Computed values

## trigonal cadmium chloride (CdCl₂) (space group P3̄m1, no. 164)
r²SCAN+rVV10 results
energy of formation: -1.43 eV/atom
experimental value: CdCl2 (R-3m): formation enthalpy = -93 kcal/mol (291 K)

## hexagonal calcium thorium fluoride (CaThF₆) (space group P6̄m2, no. 187)
r²SCAN results
energy of formation: -4.29 eV/atom

## hexagonal intermetallic Cu₃Ga (space group P6₃/mmc, no. 194)
r²SCAN results
energy of formation: -0.11 eV/atom

## tetragonal TiNF (space group P4/nmm, no. 129)
r²SCAN+rVV10 results
energy of formation: -2.54 eV/atom